Calculated properties

P21 HfZrO4(001) [ferroelectric hafnia (100)] on C2/c BiVO4(010) by r2SCAN+rVV10 with HSE06 band edges → E_v(film) - E_v(substrate) -0.91 eV, E_c(film) - E_c(substrate) 1.67 eV
VRh₃/CdZnTe₂(001) by DFT (r2SCAN) → interfacial energy per unit area (γ_int) 0.79 J/m^2
C2/m Ga2O3(100) on C2/c Li3TaO4(001) by r2SCAN+rVV10 → work of separation 1.84 J/m^2, shortest distance across the interface 1.94 Å, interface dipole (ID) 0.55 eV
MoC(10-10) grown on BiInO₃(010) by r2SCAN+rVV10 (remark: this method failed a lab check: work of separation) → work of separation 1.96 J/m^2
MgSe(100) covered by monoclinic Ga₂O₃(100) by r2SCAN+rVV10 with HSE06 band edges → E_v(film) - E_v(substrate) -2.62 eV, E_c(film) - E_c(substrate) -0.99 eV
cubic TaN(100) grown on Cu₂CdGeTe₄(001) by r2SCAN+rVV10 → shortest distance across the interface 2.02 Å, interface dipole (ID) -1.39 eV
1L-SnS₂ contacted by Mo(100) by r2SCAN+rVV10 with HSE06 band edges (remark: the sheet didn't stay whole; this method failed a lab check: a barrier's change between two contacts, against spectra) → n-type barrier height 0.609 eV, p-type barrier height 1.854 eV
InSe(0001) (P6₃/mmc) grown on AgInS₂(101) by r2SCAN+rVV10 → work of separation 0.23 J/m^2, shortest distance across the interface 3.17 Å, interface dipole (ID) -0.18 eV